Computed values

According to r2SCAN, GaBi2AlO6 [R3] (remark: doubtful: it includes the strain energy of another functional's geometry) has an energy of mixing from Bi3AlO6 and Ga3AlO6 in the R3 structure of -74.24 meV/atom.